First-principles data

| Compound | Case | Theory | Mean length of the stretching bonds [Å] |
|---|---|---|---|
| hydroxylated (101) face of α-cristobalite SiO$_2$ with 4.9 OH nm⁻² present as single silanols | band of the O-H stretch of hydrogen-bonded OH bonded to Si (2 modes per cell) at the reacting site before the step Hf-O-H* + SiCl4 → Hf-O-SiCl3* + HCl (earlier: HfCl4 binds at O-H and loses Cl as HCl, then H2O replaces the grafted group's Cl with OH, releasing HCl (three times)), cell area 1.6 nm² | rev-vdW-DF2 | 0.995 |